ordered PbZr0.5Ti0.5O3 [Pmm2] by mBJ → computed electronic band gap 2.88 eV
MnNaF4 [Cmmm] by GGA-PBEsol → magnetic moment per atom 0.67 Bohr magnetons per atom
NbTaPdS6, two-dimensional crystal, +4% in-plane biaxial strain by PW91 → average DOS within approximately ±0.2 eV of the Fermi level 0.081 states/eV per atom, strain energy per atom 34.22 meV atom⁻¹, avg. in-plane σ_2D (tension > 0) 3.881 N/m
SnCdGe2O7 [C2], (001) plane strained biaxially by -2.4% by HSE06@PBE → computed minimum vertical band gap 3.973 eV
Mn2Co2MgO8 [Imm2] by PBE+U → magnetic moment per atom 0.46 Bohr magnetons per atom
Nb2TaC3 [P-6m2] by DFT-LDA → cell volume per atom 11.1 Å^3/atom
Zr3N2 [R3m] by GGA-PBE → average DOS within approximately ±0.2 eV of the Fermi level 0.746 states/eV per atom
high tridymite (SiO2), -2% uniaxial strain parallel to [1-100] by GGA-PBEsol → strain energy per atom 3.139 meV atom⁻¹, axial stress under uniaxial loading (tensile positive) -2.933 GPa
Ca3SiGe5 [R3], (0001) plane strained biaxially by -1.6% by PET-MAD-S 1.6 (machine-learned potential) → strain energy per atom 4.896 meV atom⁻¹, average in-plane stress (σ_xx + σ_yy)/2 (tensile > 0) -2.200 GPa
Si2N2O [Cmc21] by HSE → computed minimum vertical band gap 6.393 eV
ordered W0.5Mo0.5GeSi [Amm2], (001) plane strained biaxially by +2% by DFT-LDA (remark: doubtful) → average DOS within approximately ±0.2 eV of the Fermi level 0.133 states/eV per atom
NbSiC2 [P3m1], +2% biaxial strain in the (0001) plane, other dimensions held by GGA-PBEsol → average DOS within approximately ±0.2 eV of the Fermi level 0.344 states/eV per atom, strain energy per atom 12.51 meV atom⁻¹, average in-plane stress (σ_xx + σ_yy)/2 (tensile > 0) 8.412 GPa
ordered MgS0.6Se0.4 [R3m] by optB88-vdW → computed minimum vertical band gap 2.824 eV
MoSiAs [P4/nmm] by AM05 → softest optical mode frequency at q = 0 (negative if unstable) 130.2 1/cm
Mg3Ni3As4 [P-43m] by AM05 → formation energy per atom -0.28 eV/atom
NbTi3O8 [C2/m] by revTPSS (remark: doubtful) → average DOS within approximately ±0.4 eV of the Fermi level 0.336 states/eV per atom, spin polarization around the Fermi energy 37.04 %